First-principles data

With DD-PBE0 on HSE06 geometries, we obtain for the (N_i–Ga_Al) defect complex in wurtzite AlN (P63mc) (q = +2, S = 1/2, approximately C1 symmetry) a net spin magnetization summed over all Al sites of 0.08 electrons, a net spin magnetization summed over all Ga sites of 0.00 electrons and a net spin magnetization summed over all N sites of 0.92 electrons.

With DD-PBE0 on HSE06 geometries, we obtain for the (La_Al–La_Al) defect complex in sapphire (Al2O3) (q = -1, S = 1/2, approximately C1 symmetry) a net spin magnetization summed over all Al sites of 0.07 electrons, a net spin magnetization summed over all La sites of 0.56 electrons and a net spin magnetization summed over all O sites of 0.37 electrons.